DFT results

Formula & Symmetry & System & Theory & Remark & Result \\
\hline
Zn4SeS3 & P-43m & Pb on Zn's site, an ordered alloy & r2SCAN with HSE06 band edges & - & highest stable charge 2 e; lowest stable charge 0.00 e \\
elementary step Ir(CH$_{2}$CHCHCH$_{2}$)* + * → Ir* + CH$_{2}$CHCHCH$_{2}$* on Ir(100) & - & - & rev-vdW-DF2 & this method puts whole depositions too far uphill & reaction energy (each species adsorbed separately) -0.03 eV \\